Computed values

C₁₂H₁₄N₂O₆P₂Zn (space group P1̄, No. 2)
functional: r²SCAN+rVV10
in-plane electron mass: 7.4 m₀
conduction-band density-of-states effective mass: 11 m₀
CB effective density of states at 300 K: 9.8e+20 cm^-3
energy separation to the next conduction band: 0.05 eV
effective mass of a hole (m*_h): 5.5 m₀
in-plane hole mass: 3.8 m₀

AtLuTe (space group Pmmn, No. 59)
functional: r²SCAN+rVV10
in-plane electron mass: 0.51 m₀
conduction-band density-of-states effective mass: 1.4 m₀
CB effective density of states at 300 K: 4.4e+19 cm^-3
energy separation to the next conduction band: 0.00 eV
effective mass of a hole (m*_h): 0.43 m₀
in-plane hole mass: 0.30 m₀

PuRbSe₃Tl (space group P2₁/m, No. 11)
functional: r²SCAN+rVV10
in-plane electron mass: 11 m₀
conduction-band density-of-states effective mass: 8.8 m₀
CB effective density of states at 300 K: 6.5e+20 cm^-3
energy difference from the first conduction band to the next with the same spin: 0.00 eV
effective mass of a hole (m*_h): 4.3 m₀
in-plane hole mass: 4.9 m₀

HISi₂ (space group P2₁, No. 4)
functional: r²SCAN+rVV10
in-plane electron mass: 0.22 m₀
conduction-band density-of-states effective mass: 1.0 m₀
CB effective density of states at 300 K: 2.5e+19 cm^-3
energy separation to the next conduction band: 0.36 eV
effective mass of a hole (m*_h): 0.58 m₀
in-plane hole mass: 0.43 m₀